{"formula": "gas-phase reaction HCl + SiH(OSiH3)3 → H2 + SiCl(OSiH3)3", "case": "second reactant: a molecular model of a hydride; surface modeled: silica", "xc": "PBE0-D3(BJ)//ωB97X-D3(BJ)", "remark": "not checked against measurements", "reaction enthalpy at 298 K [kJ/mol]": -91.4}
{"formula": "NH2 adsorbed on bare amorphous InGaZnO4", "case": "coverage 0.86 per nm², intact", "xc": "RPBE-D3//r2SCAN+rVV10", "remark": "not checked against measurements; the gap nearly closes, so it's sensitive to the cell and method; one small patch, and a learned potential made the glass", "adsorption energy (negative if bound) [eV]": -1.50}
{"formula": "ceria (CeO2)", "sg": "Fm-3m", "case": "interstitial Cr", "xc": "r2SCAN with HSE06 band edges", "remark": "a lower state may be missing; an unsure finite-size correction", "zero phonon line (electron capture at charge +4) [eV]": 2.09, "relaxation energy (electron capture at charge +4) [eV]": 0.65, "mean phonon energy (electron capture at charge +4) [meV]": 45, "lower bound on the Huang Rhys factor (electron capture at charge +4)": 14.4, "classical barrier to nonradiative capture (electron capture at charge +4) [eV]": 0.81, "emission width at 300 K (electron capture at charge +4) [eV]": 0.48}
{"formula": "Σ83 (735)[11-2] symmetric tilt grain boundary in CsCl-type IrAl", "xc": "DFT (r2SCAN)", "shortest Al-Al distance [Å]": 2.67, "shortest Al-Ir distance [Å]": 2.35, "shortest Ir-Ir distance [Å]": 2.57}
{"formula": "gaseous MgCl(OiPr)⁻", "case": "doublet, anion of: chloro(isopropoxo)magnesium", "xc": "ωB97X-D3(BJ)", "Hirshfeld charge on the Mg atom [e]": 0.06, "Hirshfeld charge on the Cl atom [e]": -0.50, "Hirshfeld charge on the isopropoxo ligand [e]": -0.57, "Hirshfeld spin population on the Mg atom": 0.91, "Hirshfeld spin population on the Cl atom": 0.05, "Hirshfeld spin population on the isopropoxo ligand": 0.04}
{"formula": "zb-Ga0.75Sc0.25N with 4.17% of the cation sites and 4.17% of the N sites left vacant for charge compensation", "case": "σ = 0, single SQS configuration, Ga34Sc12N46", "xc": "HSE06 on r2SCAN+rVV10 geometries", "remark": "not checked against measurements", "highest filled level relative to the wurtzite phase's (aligned at the anions) [eV]": 0.32, "lowest empty level relative to the wurtzite phase's (aligned at the anions) [eV]": -0.37}
{"formula": "bare Cu(111) surface", "case": "reaction [C2H3O2]* + HfCp(NMe2)3 → NMe2* + [C2H3O2]Hf(C5H5)(NMe2)2* (HfCp(NMe2)3 = (cyclopentadienyl)tris(dimethylamido)hafnium) at a full inhibitor layer of acetic acid (bound by AcOH → C2H3O2* + ½ H2; 6.7 per nm²), less one molecule per cell,, lateral cell area: 1.48 nm²", "xc": "r2SCAN+rVV10", "remark": "not checked against measurements; other bonds change too", "reaction energy (from the separated reactants to the adsorbed products) [eV]": -0.41}
{"formula": "otherwise H-saturated Ge(110) surface", "case": "band of the Ge-H stretch of GeH bonded to three Ge (2 modes per cell) at the reacting site before the step SiH3* → SiH* + H2(g) (at two bonded surface atoms (Ge-SiH3 and Ge-H)), lateral cell size 1.4 nm²", "xc": "r2SCAN+rVV10", "mean length of the stretching bonds [Å]": 1.542, "Cartesian force constant between the bond's two atoms (along the bond) [eV/Å²]": 14.8}
{"formula": "cyclo[CH(SiH)CHCHCHCH]* → Cp* + SiH* on Ni-terminated δ-Ni2Si(100) (* = adsorbed, axes b < a < c)", "xc": "rev-vdW-DF2", "remark": "this method missed its lab check", "activation barrier from the adsorbed reactant [eV]": 0.62}
{"formula": "H-terminated Si(001)-(2×1) apart from the reaction site, with one subsurface As atom directly below the reaction site", "case": "reaction Ge2H6(g) → GeH3* + GeH3* (dissociative adsorption) at the two atoms of one dimer (bare Si and bare Si), 2.36 nm² slab cell", "xc": "transition-state theory on RPBE//r2SCAN+rVV10", "remark": "r2SCAN+rVV10 missed its lab check on barriers", "log10 of the rate of crossing the barrier in s⁻¹ (from the gas at 1 Torr, per free site, 400 °C)": -6.1, "log10 of the rate of crossing the barrier in s⁻¹ (from the gas at 1 Torr, per free site, 600 °C)": -4.1, "log10 of the rate of crossing the barrier in s⁻¹ (from the gas at 1 Torr, per free site, 800 °C)": -2.9, "log10 of the rate of crossing the barrier in s⁻¹ (from the gas at 1 Torr, per free site, 1000 °C)": -2.0}
{"formula": "V_Cu in a-Cu50Ta50", "case": "site-averaged", "xc": "PBEsol on r2SCAN geometries", "remark": "not checked against measurements; a learned potential made the glass; only 2 sites gave a value; sites were chosen for an easy hop of the host's atom", "formation energy (against bulk Cu) [eV]": 1.16}
{"formula": "gas-phase formation of TaCl4I and HCl from TaCl5 and HI by protonolysis", "xc": "r2SCAN-D4//ωB97X-D3(BJ)", "remark": "the same calculation in ωB97M-V missed its lab check on transition metals' reaction enthalpies", "reaction enthalpy at 298 K [kJ/mol]": 16.3}
{"formula": "gaseous Hf(O)H", "case": "name: hydridooxohafnium", "xc": "ωB97X-D3(BJ)", "zero-point energy [eV]": 0.197}
{"formula": "6R-CaSi2", "sg": "R-3m", "xc": "r2SCAN + Boltzmann transport", "remark": "this method missed its lab check", "phonon-limited resistivity at 673 K (along a) [μΩ cm]": 66.6, "phonon-limited resistivity at 673 K (along c) [μΩ cm]": 73.5, "phonon-limited resistivity at 673 K (averaged over directions) [μΩ cm]": 68.8}
{"formula": "the reaction NH2* + O* → NH* + OH* on Al-terminated γ-TiAl(110)", "xc": "harmonic transition-state theory on rev-vdW-DF2", "remark": "this method missed its lab check on barriers; the saddle has no imaginary mode on a rigid slab", "log10 of the backward rate constant in s⁻¹ (300 °C, per site at unit coverages)": 10.1}
{"formula": "O dangling bond (backed by one Si) with added CH3 near the interface of SiO2 on Si(001)", "case": "4.0 Å into the a-SiO2 from interface 1", "xc": "hybrid DFT (HSE06)", "remark": "one site in one model; shallow levels aren't counted; a lower structure may be missing", "stable charge across the gap of Si [e]": 0.00}